Calculated properties

Mo (Im-3m), ordered alloy with Mn on 1 of 16 Mo sites, neutral Mo15Mn cell of symmetry Pm-3m, in tension along [100], other stresses relaxed by r2SCAN => bond length d of the most stretched Mo–Mo pair at a tensile strain of 12.5% 3.593 Å, bond length d of the most stretched Mo–Mo pair at a tensile strain of 13.4% 3.623 Å, bond length d of the most stretched Mo–Mo pair at a tensile strain of 15% 3.683 Å, bond length d of the most stretched Mo–Mo pair at a tensile strain of 17.5% 3.738 Å